Simulation summary

| Compound | System | Theory | Remark | C_Q(⁶⁷Zn) [MHz] |
|---|---|---|---|---|
| InGaZnO4 (amorphous, low density, 5.24 g/cm³) | Zn atom (bonded to 4 O; 2.44 Å from the defect) at interstitial H (charge -1; as a hydroxyl; nearest metals Zn at 2.4 Å, Ga at 2.6 Å, In at 2.6 Å, In at 2.7 Å and Ga at 2.9 Å) | HSE06 on r2SCAN geometries | such values missed their lab check; a learned potential made the glass; metals trap two of the electrons, and in HSE06 such forms are almost never as stable as charge +1 | 13.0 |